Simulation summary

We ran PET-OMat-S (machine-learned potential) on TiNiSi4 (space group R-3m) and found that its lowest optical-branch frequency at the BZ center (negative for an imaginary mode) is 158.6 1/cm.
When PdNi2 (space group P-3m1) is calculated with MACE-MPA-0 (machine-learned potential), the lowest optical-branch frequency at the BZ center (negative for an imaginary mode) is 97.18 1/cm.
When HfTiSi4 (space group Amm2) is calculated with PET-OMat-S (machine-learned potential), the lowest optical-branch frequency at the BZ center (negative for an imaginary mode) is 141.8 1/cm.
We ran PBE on WMoGe2Si2 (space group Cmmm) and found that its lowest optical-branch frequency at the BZ center (negative for an imaginary mode) is 153.1 1/cm.
We ran PBEsol on FeCu (space group P4/mmm) and found that its lowest optical-branch frequency at the BZ center (negative for an imaginary mode) is 191.2 1/cm.
When AuZnGa (space group P-62m) is calculated with PBEsol, the lowest optical-branch frequency at the BZ center (negative for an imaginary mode) is 25.78 1/cm.
When Ni3Bi4 (space group C2/m) is calculated with SevenNet-l3i5 (machine-learned potential), the lowest optical-branch frequency at the BZ center (negative for an imaginary mode) is 55.98 1/cm.
When Fe3Co (space group Immm) is calculated with PET-OMat-S (machine-learned potential), the lowest optical-branch frequency at the BZ center (negative for an imaginary mode) is 165.7 1/cm.
When BaHfZn2 (space group P4/mmm) is calculated with PBE, the lowest optical-branch frequency at the BZ center (negative for an imaginary mode) is 62.99 1/cm.
When LiMgPdHg (space group F-43m) is calculated with PBE, the lowest optical-branch frequency at the BZ center (negative for an imaginary mode) is 116.3 1/cm.
We ran PBE+D3(BJ) on HfSnS2Se2 (space group P2/m) and found that its lowest optical-branch frequency at the BZ center (negative for an imaginary mode) is 41.58 1/cm.
We ran LDA on CdMnTe2 (space group P-3m1) and found that its lowest optical-branch frequency at the BZ center (negative for an imaginary mode) is 70.93 1/cm.
We ran PET-OMat-S (machine-learned potential) on Fe3CoPdNi (space group Cm) and found that its lowest optical-branch frequency at the BZ center (negative for an imaginary mode) is 119.6 1/cm.
We ran PET-MAD-S 1.6 (machine-learned potential) on MgCdZn2S4 (space group P3m1) and found that its lowest optical-branch frequency at the BZ center (negative for an imaginary mode) is 40.05 1/cm.
When InGaSe2 (space group R3m) is calculated with PBE+D3(BJ), the lowest optical-branch frequency at the BZ center (negative for an imaginary mode) is 48.12 1/cm.
When ZrSiC2 (space group P63mc) is calculated with PET-OMAD-S (machine-learned potential), the lowest optical-branch frequency at the BZ center (negative for an imaginary mode) is 59.88 1/cm.